DFT results

crystal & space group & case & method & result \\
\hline
Ge2SiN4 & Pm & - & GGA-PBEsol & a-axis lattice constant 7.908 Å; lattice constant b 3.025 Å; unit-cell parameter c 7.914 Å \\
rock-salt germanium carbide & - & - & GGA-PBE & a-axis lattice constant 4.380 Å; density ρ 6.689 g cm⁻³; average distance from each atom to its closest neighbor 2.190 Å; average distance from Ge to its 6 nearest neighbors 2.190 Å \\
WVS2Te2 & P3m1 & I_{Te} (next to 3 V), 1 in 8 & LDA & net magnetic moment of the simulation cell (spin only) 1.002 Bohr magnetons; maximum local spin moment 0.217 Bohr magnetons \\
ZrCl3 & P63/mcm & Ti substituting for Zr, 16.7% Ti & LDA & spin polarization near the Fermi level 26.88 % \\